First-principles data

With r2SCAN, we obtain for Sc3HfN (P63/mmc) a density of 5.76 g/cm³, an energy above competing phases of 32 meV/atom, a cohesive energy of 5.50 eV/atom and a states at Fermi level of 0.59 per eV per atom. Calculations on intermetallic Ti8Co17Al7 (Fm-3m) with r2SCAN yield a density of 6.66 g/cm³, an energy above competing phases of 17 meV/atom, a cohesive energy of 5.01 eV/atom and a states at Fermi level of 0.26 per eV per atom. With r2SCAN+rVV10, we obtain for MgPdAl6V8O32 (R3) a density of 3.51 g/cm³, an energy above competing phases of 125 meV/atom and a cohesive energy of 5.90 eV/atom. Measurements on KO2 (I4/mmm) find a density of 2.1 g/cm³. Calculations on potassium oxide (KO2) (Immm) with r2SCAN yield a density of 2.34 g/cm³, an energy above competing phases of -63 meV/atom and a cohesive energy of 3.12 eV/atom.